First-principles data

DFT (r2SCAN) gives a neutral cadmium vacancy defect in trigonal Cd1 Se1 Te5 Zn5 in P3m1, no. 156 (cell size N_atoms = 48) a mean outward shift of the defect site's first shell of neighbours of -0.182 Å and a largest shift of a host atom of 0.217 Å.